Computed values

[DFT (PBEsol)] monoclinic Ac₄N₂SeO₂ (#12): average distance from O to its 5 nearest neighbors = 2.792 Å, average distance from Se to its 5 nearest neighbors = 3.093 Å